DFT results

We ran hybrid DFT (HSE06) on CrCuTe4 (space group P2/m, monoclinic) (fixed CrAuTe4 cell) and found that its theoretical band gap is 0.00 eV.
We ran DFT (r2SCAN) on SnC (space group P3m1) (+0.8% biaxial strain in the (0001) plane) and found that its theoretical band gap is 0.97 eV.
When calcium metavanadate (space group C2/m, monoclinic) (-1% uniaxial deformation along [001]) is calculated with hybrid DFT (HSE06), the theoretical band gap is 4.50 eV.
When CdPb2S3 (space group Immm, orthorhombic) (+1.6% isotropic strain within the (001) plane) is calculated with DFT (PBEsol), the theoretical band gap is 0.40 eV.
When GaPOS3 (space group P1, triclinic) (+2.4% uniaxial deformation along [001]) is calculated with DFT (PBEsol), the theoretical band gap is 2.86 eV.
When zincblende SiGe (+2.4% isotropic strain within the (110) plane) is calculated with TPSSh, the theoretical band gap is 0.89 eV. As measured, Si0.5Ge0.5 (alloy, amorphous) has an optical gap of 1.43 eV (film, hydrogenated a-Si,Ge:H, about 50 at.% Ge, magnetron sputtered, Tauc plot).
We ran optB88-vdW on In4Al4NAs7 (space group R3m, rhombohedral) (at p = 2 GPa) and found that its theoretical band gap is 0.00 eV.
When Mo3Cr5 (space group P4/mmm) is calculated with HISS+SOC, the theoretical band gap is 0.00 eV.
We ran hybrid DFT (HSE06) on KNa2P (space group Pmmn) (+1.5% biaxial strain in the (001) plane) and found that its theoretical band gap is 0.87 eV.
We ran hybrid DFT (HSE06) on NaAg2BiCl6 (space group R3, rhombohedral) and found that its theoretical band gap is 4.19 eV.
When MgCd2SnO4 (space group R3m, rhombohedral) is calculated with DFT (LDA), the theoretical band gap is 0.00 eV.
We ran DFT (PBEsol) on Mo3WIr2Cu2 (space group C222) and found that its theoretical band gap is 0.00 eV.
When Na2GaI3 (space group Immm, orthorhombic) is calculated with DFT (PBEsol), the theoretical band gap is 2.35 eV.
We ran WC+SOC on BaRu2Sb2 (space group I4/mmm, tetragonal) and found that its theoretical band gap is 0.00 eV.
When HfTiSi2O8 (space group I-4m2) is calculated with hybrid DFT (HSE06), the theoretical band gap is 4.32 eV.
When KRhTe2 (space group R-3m) is calculated with M06-HF, the theoretical band gap is 5.39 eV.